First-principles data

- regular network Si-O bond near the interface of a-InGaZnO4 with an a-SiO2 overlayer, 0.1 Å into the amorphous InGaZnO4 from interface 2, total charge 0, reaction: Si-O + H2O → Si-OH + H-O: HISS (remark: one path at one site in one model; the products have a lower arrangement; not checked against measurements) ΔEFS vs. neutral site + H2O(g) 0.78 eV